Calculated properties

HSE06 (partly with r²SCAN force constants) + T-matrix and Boltzmann transport predicts that the Br_Si defect in silicon-I (charge +1, no free-carrier scattering, 1e20 defects/cm³) (remark: the same calculation in r2SCAN missed its lab check on dopants that give free carriers; rough, as its electronic state depends on the k-points) has an avg. phonon-defect relaxation rate 1/τ_def (f = 1 THz) of 0.64 ns⁻¹, an avg. phonon-defect relaxation rate 1/τ_def (f = 1.5 THz) of 5.3 ns⁻¹, an avg. phonon-defect relaxation rate 1/τ_def (f = 2 THz) of 310 ns⁻¹, an avg. phonon-defect relaxation rate 1/τ_def (f = 3 THz) of 90 ns⁻¹, an avg. phonon-defect relaxation rate 1/τ_def (f = 4 THz) of 170 ns⁻¹ and an avg. phonon-defect relaxation rate 1/τ_def (f = 6 THz) of 120 ns⁻¹.
PBEsol (partly with r²SCAN force constants) + T-matrix and Boltzmann transport predicts that the Ag_Si defect in 3C-silicon carbide (neutral, 3 unpaired electrons, 1e20 defects/cm³) (remark: the same calculation in r2SCAN missed its lab check; leaves out scattering by the defect's spin or reorientation; from a small supercell, whose images affect the defect strongly) has an avg. phonon-defect relaxation rate 1/τ_def (f = 2 THz) of 1.5 ns⁻¹, an avg. phonon-defect relaxation rate 1/τ_def (f = 3 THz) of 39 ns⁻¹, an avg. phonon-defect relaxation rate 1/τ_def (f = 4 THz) of 490 ns⁻¹, an avg. phonon-defect relaxation rate 1/τ_def (f = 6 THz) of 49 ns⁻¹, an avg. phonon-defect relaxation rate 1/τ_def (f = 8 THz) of 81 ns⁻¹ and an avg. phonon-defect relaxation rate 1/τ_def (f = 12 THz) of 110 ns⁻¹.
r²SCAN + T-matrix and Boltzmann transport predicts that the Cu_i defect in monoclinic gallia (charge +1, no free-carrier scattering, 1e20 defects/cm³) (remark: this method missed its lab check on dopants that give free carriers; the defect's scattering is probably a little low; the longest shear waves are probably too slow) has an avg. phonon-defect relaxation rate 1/τ_def (f = 1 THz) of 0.43 ns⁻¹.
PBEsol (partly with r²SCAN force constants) + T-matrix and Boltzmann transport gives the K_C defect in diamond (carbon) (charge +1, 2 unpaired electrons, no free-carrier scattering, 1e20 defects/cm³) (remark: the same calculation in r2SCAN missed its lab check on dopants that give free carriers; leaves out scattering by the defect's spin or reorientation; from a small supercell, whose images affect the defect strongly; rough, as it relaxed to another structure than r2SCAN's; that move may be an artifact of one k-point; rough, as its distortion may be an artifact of one k-point) an avg. phonon-defect relaxation rate 1/τ_def (f = 4 THz) of 2.3 ns⁻¹, an avg. phonon-defect relaxation rate 1/τ_def (f = 6 THz) of 280 ns⁻¹, an avg. phonon-defect relaxation rate 1/τ_def (f = 8 THz) of 450 ns⁻¹, an avg. phonon-defect relaxation rate 1/τ_def (f = 12 THz) of 81 ns⁻¹, an avg. phonon-defect relaxation rate 1/τ_def (f = 16 THz) of 150 ns⁻¹ and an avg. phonon-defect relaxation rate 1/τ_def (f = 24 THz) of 140 ns⁻¹.